According to optB88-vdW, InNb2 (I4/mmm) has a density of states within about 0.2 eV of the Fermi level of 0.907 states/eV per atom and a mean Fermi velocity of 3.287 10⁵ m/s.
According to DFT (r2SCAN), MnRhZn6 (Fm-3m) has a density of states within about 0.2 eV of the Fermi level of 0.487 states/eV per atom, a spin polarisation near the Fermi level of -33.40 % and a largest spin moment on one atom of 3.339 μB.
At the optB86b-vdW level, In3Pt2 (P-3m1) (uniaxially strained by -4.5% along [0001], zero transverse strain) shows a density of states within about 0.2 eV of the Fermi level of 0.235 states/eV per atom.
According to hybrid DFT (HSE06), Ni8Zn (I4/mmm) (+2% uniaxial strain along [110]) has a density of states within about 0.2 eV of the Fermi level of 0.232 states/eV per atom, a spin polarisation near the Fermi level of -6.51 % and a largest spin moment on one atom of 0.800 μB.
According to AM05, Cr4HfIn3 (P4/mmm) has a density of states within about 0.2 eV of the Fermi level of 0.714 states/eV per atom, a spin polarisation near the Fermi level of -49.64 % and a largest spin moment on one atom of 2.857 μB.
At the r²SCAN+SOC level, CuGa4Ir3La2 (P-4m2) shows a density of states within about 0.2 eV of the Fermi level of 0.675 states/eV per atom.
According to DFT-LDA, GaMg3Y4 (P4/mmm) has a density of states within about 0.2 eV of the Fermi level of 1.030 states/eV per atom.
According to DFT (r2SCAN), AuCo2InSn4 (P-3m1) has a density of states within about 0.2 eV of the Fermi level of 0.542 states/eV per atom.